Simulation summary

Calculations on the cesium cadmium telluride Cs8Cd9Te15 (space group Cm) (gap: HSE06, wavelength: 589, thickness: 500) with HSE06 (with r2SCAN's spin-orbit coupling added) yield a computed SOC-corrected band gap of 1.00 eV and a computed direct–fundamental bandgap difference ΔE_g with spin-orbit coupling (SOC) of 0.05 eV. With derived from HSE06 and from r2SCAN's bands fitted to HSE06's (with spin-orbit coupling), we obtain for germanium(IV) oxide (space group Pa-3) (temperature: 300, bands: hse06, carriers: electrons, doping: 19) a computed SOC-corrected band gap of 3.05 eV. As measured, GeO2 (rutile, P42/mnm) has a band gap of 4.68 eV. Calculations on GaSnSbO6 (space group P42nm) (temperature: 300, bands: hse06, carriers: electrons, doping: 19) with derived from HSE06 and from r2SCAN's bands fitted to HSE06's (with spin-orbit coupling) yield a computed SOC-corrected band gap of 3.03 eV. With derived from HSE06 and from r2SCAN's bands fitted to HSE06's (with spin-orbit coupling), we obtain for the thallium aluminum oxide TlAlO3 (space group P63/mmc) (temperature: 300, bands: hse06, carriers: electrons, doping: 19) a computed SOC-corrected band gap of 2.31 eV. With r2SCAN's bands with HSE06's correction to the gap (with spin-orbit coupling), we obtain for the yttrium rhodium telluride YRhTe (space group F-43m) (temperature: 600, carriers: holes, doping: 19) a computed SOC-corrected band gap of 0.89 eV. Calculations on La13Bi11O24Se12 (space group Amm2) with HSE06 yield a computed SOC-corrected band gap of 2.38 eV, a D_calc of 7.73 g cm⁻³ and an energy relative to competing phases of 4 meV/atom. With HSE06, we obtain for Cs8TlPb6BiO12 (space group P1) a computed SOC-corrected band gap of 1.79 eV, a D_calc of 6.19 g cm⁻³ and an energy relative to competing phases of 4 meV/atom. Calculations on TlGa3O6 (space group Cm) (temperature: 300, carriers: electrons, doping: 19) with r2SCAN's bands with HSE06's correction to the gap (with spin-orbit coupling) yield a computed SOC-corrected band gap of 2.66 eV.